DFT results

- a free-standing (111) film of 5 cation layers cut from cubic (Fm-3m) HfO2, at +3% biaxial strain, bare, held to its symmetry: r2SCAN+rVV10 (remark: not checked against measurements; keeps its phase only while its symmetry is held) mean interplanar spacing of cation planes 1 and 2 over both film surfaces, indexed from each surface inwards 2.766 angstrom, mean interplanar spacing of cation planes 2 and 3 over both film surfaces, indexed from each surface inwards 2.820 angstrom
- the gas-phase dissociative electron attachment e⁻ + SnCl3(OAc) → SnCl3⁻ + OAc: PBE0-D3(BJ)//ωB97X-D3(BJ) (remark: not checked against measurements) thermochemical reaction threshold ΔE(0 K) -0.62 eV
- amorphous In-Ga-Zn-O (In:Ga:Zn = 2:1:1), O atom (bonded to 2 In and 1 Zn; 2.90 Å from the defect) at an O vacancy holding two H (charge 0; as two H on metals; the missing O was bonded to 2 Ga and 1 Zn; nearest metals Ga at 1.9 Å, Zn at 1.9 Å, Ga at 2.2 Å, Ga at 2.8 Å and In at 3.6 Å): LAK on r2SCAN geometries (remark: such values missed their lab check; a learned potential made the glass; includes a lasting rearrangement of the glass) ¹⁷O QCC (C_Q) 5.21 MHz
- appearance of F⁺ from gaseous VOF under electron impact (co-products: VO + 2 e⁻): PBE0-D3(BJ)//ωB97X-D3(BJ) (remark: not checked against measurements) thermochemical reaction threshold ΔE(0 K) 22.90 eV
- sphalerite-structure GaN:(Mg,Zr) with 16.7 at.% Mg and 16.7 at.% Zr relative to all cations, fully relaxed, single Ga₃₂Mg₈Zr₈N₄₈ SQS: r2SCAN+rVV10 mean Bader net atomic charge on gallium 1.62 e, mean Bader net atomic charge on zirconium 2.27 e, mean Bader net atomic charge on magnesium 1.69 e, mean Bader net atomic charge on nitrogen -1.74 e
- HF adsorption complex on OH-covered amorphous SiO₂, with 4.1 OH groups/nm², molecular adsorbate, areal density 0.69 nm⁻²: RPA+rSE@PBEsol//r2SCAN+rVV10 (remark: not checked against measurements; one small patch, and a learned potential made the glass; the surface is metastable, as it has a lower form) E_slab+ads − E_slab − E_ads,free -0.67 eV
- amorphous form of InGaZnO₄, In atom (bonded to 6 O; 3.55 Å from the defect) at interstitial H (charge -1; as H on metal; nearest metals Zn at 1.6 Å, Ga at 1.7 Å, Zn at 3.0 Å, Zn at 3.2 Å and Ga at 3.3 Å): r2SCAN meta-GGA (remark: not checked against measurements; a learned potential made the glass; usually not the lowest form at this charge; without the cell's charged background, about 0.2 eV higher per unit of positive charge; with the core hole its sign may differ) In 1s BE shift (initial state only) vs. mean In BE of the defect-free film -0.20 eV, defect-induced initial-state shift in the In 1s binding energy of the same atom -0.01 eV
- neutral N atom interacting with a neutral Cl atom in vacuum, pair potential normalized to the Coulomb repulsion of the bare nuclei, lowest electronic state obtained: scalar-relativistic r2SCAN (remark: not checked against measurements) screening function at r = 1.4 Å -0.00184
- Si–N bond cleavage by aqueous OH⁻ in the silicon nitride cluster model Si(NH₂)(OH)₂-NH₂, plus 3 explicit H2O, etchant conc. 1 M, proceeding associatively: DLPNO-CCSD(T)/CBS//B3LYP-D4 plus ωB97M-V/SMD solvation (remark: this method missed its lab check) ΔG of the reactant complex vs. separated reactants (25 °C) 1.1 kJ/mol, ΔG‡(TS1) vs. separated reactants (Si–O formation + H transfer, 25 °C) 51.6 kJ/mol, ΔG of the first intermediate (adduct) vs. separated reactants at 25 °C 23.5 kJ/mol, relative Gibbs energy of TS2 (hydrogen transfer, 25 °C, separated reactants as zero) 35.6 kJ/mol, Gibbs free energy of the second intermediate (adduct) relative to the separated reactants at 25 °C 11.3 kJ/mol, TS3 free energy referenced to the free reactants (H transfer, 25 °C) 19.8 kJ/mol
- O interstitial in amorphous In-Ga-O (In:Ga = 1:2), charge 0, as a peroxide ion, with O bonded to Ga at 2.01 Å, Ga at 2.10 Å, In at 2.45 Å, and O bonded to Ga at 1.94 Å, In at 2.33 Å: r2SCAN meta-GGA (remark: a learned potential made the glass) oxygen–oxygen bond length 1.467 angstrom, maximum harmonic wavenumber ν̃_max of the defect atoms, host held fixed 936 cm⁻¹, avg. Bader charge per atom of that O -0.72 e
- GaN (gallium nitride), N self-interstitial (Nᵢ), charge +1, spin 1, about Cs symmetry, nucleus: N with 4 Ga at 1.91 to 1.96 Å, 2.87 Å from the atom with the most spin, mean of 4 alike: HSE06 hybrid DFT ¹⁴N HFC principal value Aii (lowest in magnitude) 2.52 MHz, ¹⁴N A-tensor eigenvalue of intermediate magnitude 2.55 MHz, ¹⁴N hyperfine A-tensor eigenvalue with the largest absolute value 5.20 MHz, core spin-polarisation contribution to the ¹⁴N Fermi contact term -0.74 MHz
- amorphous In-Ga-Zn-O (In:Ga:Zn = 2:1:2), Ga atom (bonded to 4 O at 1.82 to 1.90 Å), sample 1, generated by quenching, no defect introduced: r2SCAN meta-GGA (remark: such values missed their lab check; a learned potential made the glass) C_Q (e²qQ/h) of ⁷¹Ga 17.8 MHz, quadrupolar asymmetry 0.68